Calculated properties

According to rev-vdW-DF2, tris(dimethylamido)(cyclopentadienyl)hafnium on pristine copper (100) (undissociated, 0.99 molecules/nm²) has a shortest bond from adsorbate N to surface Cu of 2.18 Å.